{"compound": "SrCu2As2", "space_group": "I4/mmm", "system": "(101) surface, 11.6 Å film", "method": "r²SCAN", "remark": "doubtful: it includes the strain energy of another functional's geometry", "surface energy σ [J/m2]": 0.7}
{"compound": "ScBS2O", "space_group": "Cc", "method": "GGA-PBE", "crystal density [g cm⁻³]": 2.998, "mean nearest-neighbour distance [Å]": 1.709, "cell length a [Å]": 9.136, "cell length b [Å]": 5.153, "c lattice constant [Å]": 6.572, "lattice parameter β (conventional cell) [°]": 103.3}